* Na3Li3Cl4Br2 in C2/m: LDA (remark: doubtful: it includes the strain energy of another functional's geometry) mixing energy relative to Li$_3$Cl$_2$Br and Na$_3$Cl$_2$Br in the Immm structure 17.95 meV per atom